DFT results

1. BaPt2Ga3 in Cmcm, orthorhombic: DFT-r2SCAN E_f -0.8 eV/atom
2. ScMgNiZn in F-43m, cubic: DFT-r2SCAN number of electrons in occupied 3d states per Sc atom 2.3, occupied Sc 3d band centre relative to EF -1.75 eV, number of electrons in occupied 3d states per Ni atom 9.0, occupied Ni 3d band centre relative to EF -1.64 eV, number of electrons in occupied 3d states per Zn atom 9.9, occupied Zn 3d band centre relative to EF -7.48 eV
3. Sr2AgIn6 in C2/m, monoclinic: DFT-r2SCAN σ_abs/V for a small spherical nanoparticle in water at λ = 400–700 nm 13 μm²/μm³, σ_abs/V for a small spherical nanoparticle in water at λ = 700–1350 nm 4.1 μm²/μm³
4. NaCl-type cadmium sulphide: GW (G0W0@r2SCAN) calculated VBM–CBM gap 1.4 eV [experimental value: CdS (greenockite, P63mc): band gap = 2.4 eV]
5. ZrTiC in Pmmn, orthorhombic: DFT-r2SCAN average volume of zirconium atoms by Bader partitioning 20.8 Å3, average volume of titanium atoms by Bader partitioning 10.7 Å3, average volume of carbon atoms by Bader partitioning 14.5 Å3
6. face-centered cubic thulium: DFT-r2SCAN Drude plasma energy ħΩ_p 4.39 eV, square root of the mean-square Fermi velocity 3.84 ×10⁵ m/s, interconnect figure of merit ρλ 10.0 ×10⁻¹⁶ Ω m²
7. RbBeCrTe3 in Cmcm, orthorhombic: r2SCAN+rVV10 number of electrons in occupied 4p states per Rb atom 6.0, occupied Rb 4p band centre relative to EF -11.73 eV, number of electrons in occupied 3d states per Cr atom 4.8, occupied Cr 3d band centre relative to EF -2.14 eV, number of electrons in occupied 5s states per Te atom 1.7, occupied Te 5s band centre relative to EF -11.01 eV
8. RbAgBiCl6 in C2, monoclinic: DFT-HSE06 magnitude of the largest Ag magnetic moment within atomic spheres 0.43 μ_B, magnitude of the largest Cl magnetic moment within atomic spheres 0.13 μ_B
9. LaY15O24 in C2: DFT-r2SCAN bulk modulus divided by modulus of rigidity 2.30, vl 6.74 km s⁻¹, transverse sound velocity 3.54 km s⁻¹, Debye sound velocity vD 3.95 km s⁻¹, θD 476 K, minimum lattice thermal conductivity κ_min 1.3 W/mK
10. C15H17N3O3S in P-1, triclinic: r2SCAN+rVV10 energy above the convex hull 220 meV/atom, cohesive energy Ec 4.82 eV/atom, crystal density 1.50 g/cc
11. C12H6N2S3 in P-1: r2SCAN+rVV10 electron density-of-states effective mass 6.8 m0, NC (300 K) 4.5e+20 per cm³, gap to the next-higher conduction band 0.32 eV, mh* 3.7 m0, mh* (DOS) 5.5 m0, effective valence band density of states (300 K) 3.2e+20 per cm³
12. La2Mg15Zn2 in R-3m, rhombohedral: DFT-r2SCAN zz component of the La electric-field-gradient tensor in its principal axis system -0.43 ×10²¹ V/m², η of the EFG at La 0.00, magnitude of e²qQ/h at the La site 2.12 MHz, maximum lanthanum nuclear quadrupole resonance (NQR) frequency 0.455 MHz, zz component of the Zn electric-field-gradient tensor in its principal axis system -2.00 ×10²¹ V/m², η of the EFG at Zn 0.00